Calculated properties

SCAN+rVV10 run on CuAl2-type In₂Ag finished: N(E) within ~0.2 eV of E_F = 0.382 states/eV per atom
MS0 run on Mo6SnSi (P4/mmm) finished: average volume per atom = 15.6 Å³ per atom
DFT (r2SCAN) run on HgBe2S2Te (P3m1) finished: average volume per atom = 20.6 Å³ per atom
DFT (r2SCAN) run on MoCdF₆ (#148) (remark: doubtful: it includes the strain energy of another functional's geometry) finished: formation energy = -2.59 eV atom⁻¹
mTASK run on Al₂Se₃S₂ (#8) finished: conduction-band effective mass = 0.80 m_e
r2SCAN+D3(BJ) run on BiCaF₆ (#12) finished: N(E) within ~0.2 eV of E_F = 0.568 states/eV per atom
hybrid DFT (HSE06) run on magnesium germanium diarsenide (#122) finished: average volume per atom = 24.6 Å³ per atom
hybrid DFT (HSE06) run on ZnBeSeTe (#46) finished: volumetric mass density = 5.135 g/cm^3, average nearest-neighbor distance = 2.373 Å, unit-cell parameter a = 7.968 Å, b lattice parameter = 7.965 Å, length of lattice vector c = 11.45 Å